crystal	symmetry	system	method	remark	result
rhombohedral LaAlO3	-	Ni substitutional on Al, in its lowest form at each charge	HSE06 hybrid DFT	rough, as the host's stress is far from linear; not checked against measurements	lowest of the three principal elastic dipole components, charge +1, Fermi level pinned to the VBM (positive = lattice dilation) -1.7 eV; middle eigenvalue of the elastic dipole tensor, charge state +1, EF at the valence band maximum (positive for lattice expansion) -0.7 eV; largest elastic dipole eigenvalue at charge +1, Fermi energy at the valence-band maximum (positive if the lattice expands) -0.7 eV
rutile GeO2	P4_2/mnm	complex of a Sb substitutional on Ge and a missing O atom, in its lowest form at each charge	r2SCAN meta-GGA	not checked against measurements	lowest of the three principal elastic dipole components, charge +1, Fermi level pinned to the VBM (positive = lattice dilation) 4.0 eV; middle eigenvalue of the elastic dipole tensor, charge state +1, EF at the valence band maximum (positive for lattice expansion) 11.1 eV; largest elastic dipole eigenvalue at charge +1, Fermi energy at the valence-band maximum (positive if the lattice expands) 16.8 eV
GaN (gallium nitride)	-	complex of a Mn substitutional on Ga and Li in an interstitial position, in its lowest form at each charge	r2SCAN meta-GGA	not checked against measurements	algebraically smallest eigenvalue of Pij, the elastic dipole tensor, in the 0 charge state (positive if the crystal expands) 9.0 eV; middle principal value of the elastic dipole tensor Pij at q = 0 (positive = expands the crystal) 9.7 eV; largest eigenvalue of the defect force-dipole tensor at charge 0 (positive when the defect expands the lattice) 11.0 eV
4H-SiC	-	complex of a Mg substitutional on Si and a S substitutional on C, in its lowest form at each charge	r2SCAN meta-GGA	not checked against measurements	algebraically smallest eigenvalue of Pij, the elastic dipole tensor, in the 0 charge state (positive if the crystal expands) 14.7 eV; middle principal value of the elastic dipole tensor Pij at q = 0 (positive = expands the crystal) 25.9 eV; largest eigenvalue of the defect force-dipole tensor at charge 0 (positive when the defect expands the lattice) 25.9 eV
α-Al2O3	-	complex of a Hf substitutional on Al and a Hf substitutional on Al, in its lowest form at each charge	r2SCAN meta-GGA	the supercell may bias an open shell's anisotropy; not checked against measurements	lowest of the three principal elastic dipole components, charge +1, Fermi level pinned to the VBM (positive = lattice dilation) 31.1 eV; middle eigenvalue of the elastic dipole tensor, charge state +1, EF at the valence band maximum (positive for lattice expansion) 35.1 eV; largest elastic dipole eigenvalue at charge +1, Fermi energy at the valence-band maximum (positive if the lattice expands) 35.1 eV
Si	-	Te–vacancy pair, in its lowest form at each charge	DD-r2SCAN	-	lowest of the three principal elastic dipole components, charge -1, Fermi level pinned to the VBM (positive = lattice dilation) -9.7 eV; middle eigenvalue of the elastic dipole tensor, charge state -1, EF at the valence band maximum (positive for lattice expansion) -3.8 eV; largest elastic dipole eigenvalue at charge -1, Fermi energy at the valence-band maximum (positive if the lattice expands) 0.0 eV
Ge	-	complex of a substitutional Al atom and F in an interstitial position, in its lowest form at each charge	HSE06 hybrid DFT	-	algebraically smallest eigenvalue of Pij, the elastic dipole tensor, in the 0 charge state (positive if the crystal expands) 5.5 eV; middle principal value of the elastic dipole tensor Pij at q = 0 (positive = expands the crystal) 5.5 eV; largest eigenvalue of the defect force-dipole tensor at charge 0 (positive when the defect expands the lattice) 14.2 eV
monoclinic HfO2	P2_1/c	complex of a F substitutional on O and a Zr substitutional on Hf, in its lowest form at each charge	r2SCAN meta-GGA	the supercell may bias an open shell's anisotropy; not checked against measurements	algebraically smallest eigenvalue of Pij, the elastic dipole tensor, in the 0 charge state (positive if the crystal expands) -0.7 eV; middle principal value of the elastic dipole tensor Pij at q = 0 (positive = expands the crystal) 3.2 eV; largest eigenvalue of the defect force-dipole tensor at charge 0 (positive when the defect expands the lattice) 8.3 eV
MgO (magnesium oxide)	-	Ni in an interstitial position, in the lowest form on its migration path	r2SCAN meta-GGA	a rival form or path lies close; the supercell may bias an open shell's anisotropy; not checked against measurements	lowest of the three principal elastic dipole components, charge +2, Fermi level pinned to the VBM (positive = lattice dilation) 23.6 eV; middle eigenvalue of the elastic dipole tensor, charge state +2, EF at the valence band maximum (positive for lattice expansion) 25.0 eV; largest elastic dipole eigenvalue at charge +2, Fermi energy at the valence-band maximum (positive if the lattice expands) 25.2 eV
monoclinic ZrO2	P2_1/c	complex of a C substitutional on O and a Sc substitutional on Zr, in its lowest form at each charge	HSE06 hybrid DFT	the supercell may bias an open shell's anisotropy; not checked against measurements	lowest of the three principal elastic dipole components, charge +1, Fermi level pinned to the VBM (positive = lattice dilation) 0.2 eV; middle eigenvalue of the elastic dipole tensor, charge state +1, EF at the valence band maximum (positive for lattice expansion) 1.3 eV; largest elastic dipole eigenvalue at charge +1, Fermi energy at the valence-band maximum (positive if the lattice expands) 7.7 eV
zinc-blende BN	-	complex of a Ca substitutional on B and a missing B atom, in the lowest form on its migration path	GGA-PBEsol	not checked against measurements	lowest of the three principal elastic dipole components, charge -4, Fermi level pinned to the VBM (positive = lattice dilation) 25.7 eV; middle eigenvalue of the elastic dipole tensor, charge state -4, EF at the valence band maximum (positive for lattice expansion) 53.9 eV; largest elastic dipole eigenvalue at charge -4, Fermi energy at the valence-band maximum (positive if the lattice expands) 60.6 eV
N2 O1 Si2	Cmc2_1	complex of an Al substitutional on Si and a F substitutional on O, in its lowest form at each charge	HSE06 hybrid DFT	not checked against measurements	algebraically smallest eigenvalue of Pij, the elastic dipole tensor, in the 0 charge state (positive if the crystal expands) 3.2 eV; middle principal value of the elastic dipole tensor Pij at q = 0 (positive = expands the crystal) 6.5 eV; largest eigenvalue of the defect force-dipole tensor at charge 0 (positive when the defect expands the lattice) 7.4 eV
C	Fd-3m	Be–vacancy pair, in its lowest form at each charge	r2SCAN meta-GGA	-	lowest of the three principal elastic dipole components, charge -1, Fermi level pinned to the VBM (positive = lattice dilation) -16.2 eV; middle eigenvalue of the elastic dipole tensor, charge state -1, EF at the valence band maximum (positive for lattice expansion) 6.7 eV; largest elastic dipole eigenvalue at charge -1, Fermi energy at the valence-band maximum (positive if the lattice expands) 16.5 eV
hafnon (HfSiO4)	-	Fe substitutional on Hf, in its lowest form at each charge	HSE06 hybrid DFT	the supercell may bias an open shell's anisotropy; not checked against measurements	lowest of the three principal elastic dipole components, charge -2, Fermi level pinned to the VBM (positive = lattice dilation) 5.6 eV; middle eigenvalue of the elastic dipole tensor, charge state -2, EF at the valence band maximum (positive for lattice expansion) 5.6 eV; largest elastic dipole eigenvalue at charge -2, Fermi energy at the valence-band maximum (positive if the lattice expands) 10.3 eV
wurtzite AlN	P63mc	Ca on Al's site next to Ca on Al's site, in its lowest form at each charge	HSE06 hybrid DFT	the spin is unsure; not checked against measurements	lowest of the three principal elastic dipole components, charge +1, Fermi level pinned to the VBM (positive = lattice dilation) 29.5 eV; middle eigenvalue of the elastic dipole tensor, charge state +1, EF at the valence band maximum (positive for lattice expansion) 32.6 eV; largest elastic dipole eigenvalue at charge +1, Fermi energy at the valence-band maximum (positive if the lattice expands) 34.1 eV
α-quartz SiO2	P3221	Al on Si's site next to Ga on Si's site, in its lowest form at each charge	HSE06 hybrid DFT	the pair may not be bound; not checked against measurements	lowest of the three principal elastic dipole components, charge -2, Fermi level pinned to the VBM (positive = lattice dilation) 0.9 eV; middle eigenvalue of the elastic dipole tensor, charge state -2, EF at the valence band maximum (positive for lattice expansion) 2.6 eV; largest elastic dipole eigenvalue at charge -2, Fermi energy at the valence-band maximum (positive if the lattice expands) 5.8 eV